Computed values

Sc3InN4 (I4/mmm), at 1.5 GPa by DD-RSH-CAM -> calculated E_gap 1.69 eV
LaNiAl₃ (I-4m2, #119), cell parameters taken from LaNiGa₃ by HSE06 -> calculated E_gap 0.00 eV
La₆Cu₂SiGeSe₁₄ (P3, #143), uniaxial strain ∥ [1-100]: -1.2% by r²SCAN0 -> calculated E_gap 3.34 eV
MgS2 (Pa-3) by PBEsol -> calculated E_gap 2.29 eV
CuZnInSe₃ (Cm, #8) by HSE06 -> calculated E_gap 0.96 eV
KLiSO4 (F-43m) by SCAN0 -> calculated E_gap 7.60 eV
SrYAu₂Zn₂ (C2/m, #12) by SG4 -> calculated E_gap 0.00 eV
GeSi₆C₇ (I-4m2, #119), cell parameters taken from SnSi₆C₇ by HSE06 -> calculated E_gap 2.23 eV
Ga5P4Sb (Imm2), +1% biaxial strain in the (100) plane by DD-r²SCANH -> calculated E_gap 1.31 eV
Mg₂SnSiN₄ (I-42m, #121) by r²SCANh -> calculated E_gap 2.55 eV
GeAs₄STe₆ (P-3m1, #164) by rVV10 -> calculated E_gap 0.31 eV
Sc2S3 (R-3) by DD-r²SCANH+SOC -> calculated E_gap 2.65 eV; vs experiment: Sc2S3 (Fddd): band gap = 2.78 eV
SrRhSn (P4/nmm), +1% uniaxial strain along [110] by r²SCAN -> calculated E_gap 0.00 eV
In₂STe₂ (Imm2, #44) by M11 -> calculated E_gap 5.98 eV
Zr₄Rh₄AsP₃ (P-43m, #215) by GW (G0W0 from HSE06) -> calculated E_gap 1.99 eV
lutetium(III) fluoride (LuF₃) (Pm-3m, #221), relaxed from R-3c by r²SCAN+D3(BJ)-ATM -> calculated E_gap 6.67 eV